Simulation summary

With PBEsol on HSE06 geometries, we obtain for a defect pair of a Mg-for-Ga substitution and interstitial H in zinc-blende AsGa in F-43m (charge -1, spin 1/2, about Cs symmetry, nucleus: Ga with 4 As at 2.41 to 2.47 Å, 4.86 Å from the atom with the most spin) (remark: this charge is never the stable one; not fully relaxed) a Voronoi spin population of the atom of 0.026 electrons. With DFT-r2SCAN, we obtain for a Zn atom (bonded to 4 O; 3.78 Å from the defect) at interstitial H (charge +1; as a hydroxyl; nearest metals Ga at 2.4 Å, Zn at 2.5 Å, Ga at 2.6 Å, Zn at 3.1 Å and Zn at 3.1 Å) in amorphous Ga-Zn oxide (Ga:Zn = 1:1) (remark: not checked against measurements; a learned potential made the glass; includes a lasting rearrangement of the glass; without the cell's charged background, about 0.2 eV higher per unit of positive charge; with the core hole its sign may differ) an initial-state Zn 1s core-level shift (CLS) from the mean Zn binding energy in the defect-free film of -0.41 eV and an initial-state Zn 1s core-level shift (CLS) from the same atom's binding energy in the pristine structure of -0.01 eV. With LAK on r²SCAN geometries, we obtain for an O atom (bonded to 2 Ga and 1 Zn; 2.72 Å from the defect) at an O vacancy holding one H (charge +1; as H on metal; the missing O was bonded to 2 Ga and 1 Zn; nearest metals Ga at 1.7 Å, Zn at 3.0 Å, Ga at 3.0 Å, Ga at 3.2 Å and Ga at 3.5 Å) in amorphous gallium zinc oxide with an atomic Ga:Zn ratio of 2:1 (remark: such values missed their lab check; a learned potential made the glass; includes a lasting rearrangement of the glass) an oxygen-17 quadrupolar coupling C_Q of 4.07 MHz. With harmonic transition-state theory on optB88-vdW//rev-vdW-DF2, we obtain for surface decomposition of AlClI2* to AlI2* + Cl* on the Al termination of NiAl(100) (remark: the same calculation in rev-vdW-DF2 missed its lab check on barriers) a log10(k_f/s⁻¹) at 200 °C of 10.1, a log10(k_f/s⁻¹) at 300 °C of 10.6, a log10(k_f/s⁻¹) at 400 °C of 11.0 and a log10 of the reactive sticking probability at 300 °C of 0.0. Calculations on H2O* → OH* + H* on Ru(0001) precovered with 1.3 dmbd nm⁻² (1.59 nm² cell, dmbd: 2,3-dimethylbutadiene) with harmonic transition-state theory on RPBE//rev-vdW-DF2 (remark: any barrier to entering the layer is left out) yield a log₁₀ of the reaction probability per gas-surface collision at 300 °C, without blocking by the layer of -6.8. With DFT-HSE06, we obtain for host Si-O bond close to the interface of an amorphous Al2O3 film on amorphous SiO2 (0.4 Å into the amorphous Al2O3 from interface 1, total charge 0, reaction: Si-O + H2 → Si-H + H-O) (remark: one path at one site in one model; not checked against measurements) an E_IS − E(site⁰) − E(H2, gas) of 0.14 eV and an energy change from the isolated neutral site and gaseous H2 to the final state of 0.86 eV. Calculations on vacancy-assisted Ge migration in Zr in P63/mmc (replacing zirconium, with a zirconium-site vacancy as its partner) with DFT-r2SCAN (remark: not checked against measurements) yield an activation energy for migration within the (001) plane of 1.07 eV, an E_m (3D), upper bound of 1.22 eV, a peak energy of the highest impurity–vacancy exchange step, measured from the most strongly bound impurity–vacancy pair of 1.07 eV and an E_b(solute–vacancy), with E_b > 0 for attraction of 0.20 eV. Calculations on an In atom (neighbours O at 2.07, 2.12 and 2.16 Å; H at 1.97 Å; nearest metal Ga at 2.99 Å; 1.79 Å from the defect) at an O vacancy with one H 2.3 Å away (charge 0; as H on metal; the missing O was bonded to 2 In and 1 Ga; the metals nearest to the vacant site are Ga at 1.7 Å, In at 1.8 Å, In at 2.5 Å, Ga at 2.9 Å and Zn at 3.1 Å) in non-crystalline In–Ga–Zn oxide with [In]:[Ga]:[Zn] = 2:3:1 with DFT-r2SCAN (remark: not checked against measurements; a learned potential made the glass; this method's Ga and In couplings were 30 to 70% too small in two measured radicals; the isotropic part lacks core polarization; this form is never the stable one in HSE06) yield a ¹¹⁵In isotropic hyperfine coupling constant of 1297 MHz, a ¹¹⁵In A-tensor principal value (smallest by absolute value) of 1244 MHz, a ¹¹⁵In hyperfine interaction along the principal axis of second-strongest coupling of 1254 MHz and a principal value of A(¹¹⁵In) with the largest magnitude of 1394 MHz. With DFT-r2SCAN, we obtain for an O atom (neighbours Zn at 1.95 Å (which has 4 O), Zn at 2.00 Å (4 O), In at 2.10 Å (5 O), Zn at 2.45 Å (3 O); 3.34 Å from the defect) at an O vacancy (charge 0; the missing O was bonded to 1 In and 2 Zn; nearest metals Zn at 1.6 Å, Zn at 1.6 Å, In at 1.9 Å, Zn at 3.3 Å and Zn at 3.4 Å) in amorphous indium zinc oxide with an atomic In:Zn ratio of 1:2 (remark: not checked against measurements; a learned potential made the glass; with the core hole its sign may differ) an initial-state O 1s core-level shift (CLS) from the mean O binding energy in the defect-free film of 0.26 eV and an initial-state O 1s core-level shift (CLS) from the same atom's binding energy in the pristine structure of -0.09 eV. Calculations on a Ga atom (neighbours O at 1.84, 1.86 and 1.87 Å; H at 1.52 Å; nearest metal Ga at 3.18 Å; 1.52 Å from the defect) at an O vacancy holding two H (charge 0; as two H on metals; the missing O was bonded to 3 Ga; nearest metals Ga at 1.9 Å, Ga at 2.2 Å, Ga at 2.6 Å, Ga at 2.7 Å and Ga at 2.9 Å) in Ga2O3 in the amorphous phase with LAK on r²SCAN geometries (remark: such values missed their lab check; a learned potential made the glass) yield a gallium-71 quadrupolar coupling C_Q of -22.2 MHz and a η_Q of 0.09. Calculations on the reaction Si-H + H2 → Si-H + H2 of one molecule with one Si-H bond in silicon-rich hydrogenated amorphous silicon nitride (SiN:H) with 13% H (modelled as Si52N56H16) (at one 1.48 Å bond picked for a low product, with the attacked Si bonded to 2 H and 2 N, and the leaving H to 1 Si) with PBE0-D3(BJ) on r²SCAN+rVV10 geometries (remark: not checked against measurements; the glass is a bond-switching model) yield a pre-reaction complex (PRC) formation energy from the free gas molecule and the empty glass host of -0.06 eV. With harmonic transition-state theory on r²SCAN+rVV10//rev-vdW-DF2, we obtain for HI(a) → H(a) + I(a) on the (321) face of molybdenum precovered with iodine at 6.3 atoms/nm² (slab area 1.11 × 10⁻¹⁴ cm² per cell) (remark: the same calculation in rev-vdW-DF2 missed its lab check on clean surfaces' barriers; an adsorbed state may be short-lived) a log10(k_f/s⁻¹) at 200 °C of 12.5, a log10(k_f/s⁻¹) at 300 °C of 12.6 and a log10(k_f/s⁻¹) at 400 °C of 12.7. Calculations on a Cd-for-Ir substitution in IrSi in Pnma (chemical potentials bounded by the elemental phases or spontaneous vacancy formation, competing compounds not considered) with optB86b-vdW on r²SCAN geometries (remark: not checked against measurements) yield a heat of solution of bulk cadmium at the Ir-rich limit of 1.62 eV and a heat of solution of bulk cadmium at the Si-rich limit of 0.32 eV. With PBEsol on r²SCAN+rVV10 geometries, we obtain for the 6-cation-layer unsupported (101) slab of anatase TiO2 (space group I41/amd) (dopants in the second cation layer: 1 Ba for Ti and 1 O vacancy in a bare 2×1 cell of 39 Å²) (remark: not checked against measurements) a solution energy (taking up rock-salt BaO and giving off rutile TiO2) of 0.246 eV per Ba and a change in the vacuum level difference across the slab relative to the undoped slab (surface closer to the dopants minus surface farther away) of 0.27 eV. Calculations on Al3Ta in I4/mmm (D022 structure, uniaxial tension along [100] at a constant hydrostatic pressure of 4 GPa, all other stress components relaxed, stress and strain measured from the hydrostatic state) with DFT-PBEsol yield a true stress in tension at 1% strain of 2.29 GPa, a true stress in tension at 2.5% strain of 5.63 GPa, a true stress in tension at 5% strain of 11.0 GPa, a true stress in tension at 7.5% strain of 15.7 GPa, a true stress in tension at 10% strain of 19.5 GPa and a true stress in tension at 12.5% strain of 22.1 GPa. Calculations on the reaction Rh(C2H4)2(acac)* → Rh(C2H4)(acac)* + C2H4* on Rh(111) precovered with 5.7 NH per nm² (1.57 nm² cell, acac: acetylacetonate) with harmonic transition-state theory on rev-vdW-DF2 (remark: this method missed its lab check on clean surfaces' barriers; the barrier may be far too high, as the path may not begin at the reactant's lowest pose; any barrier to entering the layer is left out; DFT didn't follow the whole path; may be too fast, as any rise to the separated fragments isn't counted) yield a log₁₀ of the reaction probability per gas-surface collision at 300 °C, without blocking by the layer of -6.6.